- H2O adsorbed on α-quartz SiO2(0001) with 9.7 F per nm², coverage 0.70 per nm², intact: ωB97M-V//r²SCAN+rVV10 (remark: not checked against measurements) adsorption energy, negative when adsorption is favourable -0.33 eV
- AlMeCl2 adsorbed on amorphous Al2O3 with 7.2 OH per nm², coverage 0.90 per nm², intact: HSE06-D3//r²SCAN+rVV10 (remark: not checked against measurements; one small patch, and a learned potential made the glass; counts from the monomer, though the vapour can be largely dimers; the surface is metastable, as it has a lower form) adsorption energy, negative when adsorption is favourable -2.53 eV
- RuO4 at the mono-H-terminated Si(111) surface, one H per topmost Si, coverage 0.87 per nm², intact: RPA+rSE@PBEsol//r²SCAN+rVV10 (remark: not checked against measurements; at best metastable, as a reacted form is lower in r2SCAN+rVV10; a bond of the surface opens) adsorption energy, negative when adsorption is favourable -2.97 eV
- Ru(acac)3 adsorbed on Ru(0001) precovered with 1.3 acac per nm², 1.59 nm² cell, acac: acetylacetonate: optB88-vdW//rev-vdW-DF2 (remark: the same calculation in rev-vdW-DF2 missed its lab check on clean surfaces) surface binding energy of the adsorbate, E_b (negative if bound) -2.41 eV, adsorption energy difference from the bare surface (positive if weaker) 0.67 eV
- InMe3 adsorbed on hydroxylated monoclinic HfO2(-111), with 2.3 terminal OH and 2.3 bridging OH per nm², coverage 0.76 per nm², intact: RPBE-D3//r²SCAN+rVV10 (remark: not checked against measurements) adsorption energy, negative when adsorption is favourable -0.81 eV
- HF adsorbed on Mo(110) already carrying 8.0 O adatoms per square nanometre, 1.12 nm² cell: RPBE//rev-vdW-DF2 (remark: the same calculation in rev-vdW-DF2 missed its lab check on clean surfaces) surface binding energy of the adsorbate, E_b (negative if bound) -0.01 eV, adsorption energy difference from the bare surface (positive if weaker) 0.04 eV
- WF6 on the bare Y2O3(111) surface, bixbyite structure, coverage 0.52 per nm², intact: ωB97M-V//r²SCAN+rVV10 (remark: not checked against measurements) adsorption energy, negative when adsorption is favourable -3.26 eV